thermal ALD of Ru on Ru(10-11) from Ru(chd)(CO)3, then H2, doses: 10 Pa for 2 s then 100 Pa for 10 s, with 5 s purges, chd: 1,3-cyclohexadiene
functional: a mean-field microkinetic model on RPBE//rev-vdW-DF2 (worse than guessing on published processes)
remark: this model missed its lab check; the precursor already loosens a ligand as it lands; the model has no sink for the precursor's carbon, so any that stays limits growth; no growth of Ru, with solid C favoured; that may be false, as this functional puts deposition too far uphill; a gap in growth may be false, as a full layer can jam in the model
net GPC (Ru, 300 °C): 0.13 atoms/nm²